Calculated properties

When N substituting for O (site 3 of 5) in Sc2GeSiO7 (space group Cm) (4.76% N) is calculated with DFT (LDA), the total spin moment ms of the cell is 1 Bohr magnetons and the highest spin moment of any atom is 0.676 Bohr magnetons. We ran DFT-PBE on a LiC(1 0 0) slab (space group Immm) (7.3-Å-thick slab) and found that its E_surf is 0.47 J/m². We ran DFT-PBEsol on SrPtZnGa (space group R3m) and found that its E_form is -0.61 eV atom⁻¹. We ran DFT (LDA) on a Pt_{Pd} center in PdNiSi2 (space group P21/m) (1/8 substitution) (remark: doubtful: it includes the strain energy of another functional's geometry) and found that its substitutional energy is -0.33 eV. When a V_{S}^{×} center (site 4 of 4) in NbWMo2S8 (space group Pmm2) (24-atom supercell, referenced to the pure elements) is calculated with SevenNet-l3i5 (machine-learned potential) (remark: doubtful: it includes the strain energy of another functional's geometry), the formation energy E_f is 2.14 eV. We ran DFT-PBEsol on InGaPSb (space group R3m) and found that its DOS near EF (about ±0.2 eV) is 0.144 states/eV per atom. We ran vdW-DF-cx on a two-dimensional crystal of Ga2TeS and found that its computed band gap Eg is 1.54 eV. We ran DFT-PBE on a SnGeO4(0 0 1) slab (space group I41/a) (10.9-Å-thick slab) and found that its CBM depth below vacuum is 6.74 eV.